First-principles data

Crystal	Symmetry	Case	Theory	Calculated band gap [eV]
LiCu3Si	Cmcm	-	r²SCAN	0.0
CuHgPS4	I-4	-	HSE	2.4
Sr3CoO5	P6_3	-	r2SCAN+U	0.8
tetragonal lanthanum oxide chloride	-	-	vdW-DF3-opt2	3.9
CsCuSe	Cmcm	-	r²SCAN	1.8
rubidium silver bismuth chloride	Fm-3m	-	HSE	2.7
NaReO3	P-1	-	r²SCAN	0.7
Cd2TaO3(BO3)	Cmcm	-	DD-r2SCANH with spin-orbit coupling	4.7
Sr5CaSn3	P3m1	-	HSE	0.9
Cu2NiFeO4	P2/m	-	r²SCAN	0.0
LaMnN2	I-42d	-	GGA-PBE	0.0
LiBaBi	Pnma	-	HSE	0.9
Ag2PdBr6	R-3	-	HSE	1.3
K3InBr4	I4/mmm	-	HSE	3.0
Sr2CrRuO6	R-3	-	r²SCAN	0.7
Hf(AsO4)Cl	P-1	-	r²SCAN	3.7
Ca2BrClF2	P4mm	-	HSE	6.8
PaN2	C2/m	-	r²SCAN	1.0
MgSn2F6	P3m1	-	HSE	5.1
LaTh2PS4	Pna2_1	-	r2SCAN+rVV10	0.8
ThSnI6	P-31c	-	HSE	2.3
HBr2	P-1	-	HSE	3.4
RbZnScF6	Imma	NSP calculation	r²SCAN	5.4
Sr2FeOsO6	P4/mmm	-	r2SCAN+U	0.6
CsKZrF6	F-43m	-	HSE	9.3
sodium hexafluorophosphate	Cmc2_1	-	HSE	9.9
Ta2SeS3	P-6m2	-	r2SCAN+rVV10	0.0
Li5AsTe	R-3m	-	r2SCAN+rVV10	1.9
PbMnO3	P1	-	r2SCAN+rVV10	0.0
TlAlSCl2	Pnma	-	HSE	2.5
GeH3I	Cmc2_1	-	rev-vdW-DF2	3.2
cubic perovskite rubidium lead trichloride	-	-	HSE	2.8